Q: What does DFT-PBEsol give for a ZnNi4(110) slab (No. 87) (3.9 Å thick film)?
A: The mean nearest-neighbor separation is 2.361 Å, the height difference between the highest and lowest nuclei in the film is 2.886 Å and the minimum distance between any two atoms is 2.348 Å.

Q: What does DFT-PBEsol give for a (001) film of Al2NiTi (about 12 Å thick, orientation given in the ordered crystal's axes, with germanium in place of the outermost aluminum)?
A: The mean nearest-neighbor separation is 2.398 Å, the thickness t measured between outermost atomic centres is 11.72 Å and the shortest interatomic distance between a substituted site and the remainder of the film is 2.422 Å.

Task: estimate the DFT-PBEsol result for an Au7InGe2(100) slab (No. 139) (6.5 Å thick film).
Answer: mean nearest-neighbor separation 2.660 Å, height difference between the highest and lowest nuclei in the film 4.874 Å and minimum distance between any two atoms 2.589 Å

Q: What does DFT (r2SCAN) give for a HfSc5N6(010) slab (No. 12) (14.2 Å thick film)?
A: The mean nearest-neighbor separation is 2.173 Å, the height difference between the highest and lowest nuclei in the film is 12.49 Å and the minimum distance between any two atoms is 2.104 Å.

Task: estimate the DFT (r2SCAN) result for a CuRu2NbTa2(110) slab (No. 99) (8.5 Å thick film).
Answer: mean nearest-neighbor separation 2.577 Å, height difference between the highest and lowest nuclei in the film 6.873 Å and minimum distance between any two atoms 2.506 Å

Q: What does DFT (r2SCAN) give for an ordered Ta1.5Nb0.5Mn(110) slab (No. 123) (8.7 Å thick film)?
A: The mean nearest-neighbor separation is 2.581 Å, the height difference between the highest and lowest nuclei in the film is 6.841 Å and the minimum distance between any two atoms is 2.457 Å.

Q: What does DFT (r2SCAN) give for a Zn2ZrMg(110) slab (No. 123) (8.7 Å thick film)?
A: The mean nearest-neighbor separation is 2.801 Å, the height difference between the highest and lowest nuclei in the film is 7.187 Å and the minimum distance between any two atoms is 2.779 Å.

Task: estimate the DFT-PBEsol result for the (100) surface of FePd2Cu (I4/mmm) (5.8 Å film).
Answer: mean nearest-neighbor separation 2.569 Å, height difference between the highest and lowest nuclei in the film 3.875 Å and minimum distance between any two atoms 2.543 Å

Task: estimate the DFT (r2SCAN) result for an Al8Cu2Co3(110) slab (No. 65) (13.1 Å thick film).
Answer: mean nearest-neighbor separation 2.401 Å, height difference between the highest and lowest nuclei in the film 11.44 Å and minimum distance between any two atoms 2.316 Å

Q: What does DFT (r2SCAN) give for the (110) surface of HfRuSb (F-43m) (17.7 Å film)?
A: The mean nearest-neighbor separation is 2.651 Å, the height difference between the highest and lowest nuclei in the film is 15.64 Å and the minimum distance between any two atoms is 2.518 Å.

Task: estimate the DFT-PBEsol result for a (001) film of InPd (approximately 10 Å thick, with Al on the outermost In sites).
Answer: mean nearest-neighbor separation 2.616 Å, thickness t measured between outermost atomic centres 8.215 Å and shortest interatomic distance between a substituted site and the remainder of the film 2.496 Å

Q: What does DFT (r2SCAN) give for a RhNb(100) slab (No. 51) (13.6 Å thick film)?
A: The mean nearest-neighbor separation is 2.657 Å, the height difference between the highest and lowest nuclei in the film is 11.61 Å and the minimum distance between any two atoms is 2.630 Å.

Q: What does DFT-PBEsol give for a (100) film of Rh8Cr (~8 Å thick ({110} of the parent cubic lattice), outermost Rh replaced by Ir)?
A: The mean nearest-neighbor separation is 2.558 Å, the thickness t measured between outermost atomic centres is 6.466 Å and the shortest interatomic distance between a substituted site and the remainder of the film is 2.515 Å.

Task: estimate the hybrid DFT (HSE06) result for a GaIn2P2As(100) slab (No. 119) (4.1 Å thick film).
Answer: mean nearest-neighbor separation 2.416 Å, height difference between the highest and lowest nuclei in the film 4.773 Å and minimum distance between any two atoms 2.286 Å

Q: What does DFT (r2SCAN) give for the (100) surface of W3CrB4 (Imm2) (6.1 Å film)?
A: The mean nearest-neighbor separation is 2.025 Å, the height difference between the highest and lowest nuclei in the film is 4.682 Å and the minimum distance between any two atoms is 1.788 Å.

Task: estimate the DFT (r2SCAN) result for a Mo3V2Nb4(11-20) slab (No. 164) (4.5 Å thick film).
Answer: mean nearest-neighbor separation 2.561 Å, height difference between the highest and lowest nuclei in the film 2.279 Å and minimum distance between any two atoms 2.546 Å

Task: estimate the DFT (r2SCAN) result for an Al2NiPtCo2(110) slab (No. 99) (7.9 Å thick film).
Answer: mean nearest-neighbor separation 2.438 Å, height difference between the highest and lowest nuclei in the film 6.248 Å and minimum distance between any two atoms 2.347 Å

Task: estimate the DFT (r2SCAN) result for the (100) surface of Ta3W3Mo2 (Immm) (8.0 Å film).
Answer: mean nearest-neighbor separation 2.608 Å, height difference between the highest and lowest nuclei in the film 6.288 Å and minimum distance between any two atoms 2.447 Å

Task: estimate the hybrid DFT (HSE06) result for a Rb2FrBr3(10-10) slab (No. 164) (12.8 Å thick film).
Answer: mean nearest-neighbor separation 3.356 Å, height difference between the highest and lowest nuclei in the film 11.44 Å and minimum distance between any two atoms 3.205 Å

Q: What does DFT (r2SCAN) give for the (110) surface of MoCu4 (I4/mmm) (7.2 Å film)?
A: The mean nearest-neighbor separation is 2.468 Å, the height difference between the highest and lowest nuclei in the film is 5.374 Å and the minimum distance between any two atoms is 2.427 Å.

Q: What does DFT (r2SCAN) give for a Cd4NaP3(11-20) slab (No. 166) (10.8 Å thick film)?
A: The mean nearest-neighbor separation is 2.624 Å, the height difference between the highest and lowest nuclei in the film is 9.255 Å and the minimum distance between any two atoms is 2.485 Å.

Q: What does DFT-PBEsol give for a (100) film of CrMoW (about 9 Å thick, orientation given in the ordered crystal's axes, with vanadium in place of the outermost chromium)?
A: The mean nearest-neighbor separation is 2.536 Å, the thickness t measured between outermost atomic centres is 7.488 Å and the shortest interatomic distance between a substituted site and the remainder of the film is 2.440 Å.

Q: What does rev-vdW-DF2 give for a sheet of orthorhombic Sb2Se3 (No. 62) (2L)?
A: The mean nearest-neighbor separation is 2.687 Å, the thickness t measured between outermost atomic centres is 11.35 Å and the average interlayer spacing is 6.058 Å.

Task: estimate the DFT (r2SCAN) result for the (100) surface of VPtGa (I4mm) (9.7 Å film).
Answer: mean nearest-neighbor separation 2.516 Å, height difference between the highest and lowest nuclei in the film 8.392 Å and minimum distance between any two atoms 2.224 Å

Task: estimate the DFT-PBEsol result for the (110) surface of ScNi2Sb (Fm-3m) (4.4 Å film).
Answer: mean nearest-neighbor separation 2.527 Å, height difference between the highest and lowest nuclei in the film 2.515 Å and minimum distance between any two atoms 2.499 Å

Q: What does DFT (r2SCAN) give for a GaMg3(111) slab (No. 221) (5.0 Å thick film)?
A: The mean nearest-neighbor separation is 2.983 Å, the height difference between the highest and lowest nuclei in the film is 2.620 Å and the minimum distance between any two atoms is 2.983 Å.

Q: What does HSE06+D3 give for a sheet of PbCa2Br6 (No. 12) (2L)?
A: The mean nearest-neighbor separation is 2.927 Å, the thickness t measured between outermost atomic centres is 9.727 Å and the average interlayer spacing is 6.458 Å.

Q: What does DFT (r2SCAN) give for a CuZrGe(001) slab (No. 62) (7.3 Å thick film)?
A: The mean nearest-neighbor separation is 2.573 Å, the height difference between the highest and lowest nuclei in the film is 6.225 Å and the minimum distance between any two atoms is 2.461 Å.

Q: What does hybrid DFT (HSE06) give for the (100) surface of SrO2 (Cmcm) (12.9 Å film)?
A: The mean nearest-neighbor separation is 1.806 Å, the height difference between the highest and lowest nuclei in the film is 11.56 Å and the minimum distance between any two atoms is 1.472 Å.

Task: estimate the DFT (r2SCAN) result for a CrTl2F6(11-20) slab (No. 164) (8.7 Å thick film).
Answer: mean nearest-neighbor separation 2.028 Å, height difference between the highest and lowest nuclei in the film 8.222 Å and minimum distance between any two atoms 1.756 Å

Q: What does DFT-PBEsol give for a CrAs2(100) slab (No. 12) (15.3 Å thick film)?
A: The mean nearest-neighbor separation is 2.451 Å, the height difference between the highest and lowest nuclei in the film is 13.73 Å and the minimum distance between any two atoms is 2.391 Å.

Task: estimate the DFT-PBEsol result for a Zn5Pd(110) slab (No. 38) (3.5 Å thick film).
Answer: mean nearest-neighbor separation 2.512 Å, height difference between the highest and lowest nuclei in the film 3.631 Å and minimum distance between any two atoms 2.487 Å